Calculated properties

MgHg3O4 (C2/m) was studied in r²SCAN+rVV10, where its net magnetic moment equals 0.00 μB per atom.
orthorhombic YWN3 (Cmme) was studied in r²SCAN, where its net magnetic moment equals 0.00 μB per atom.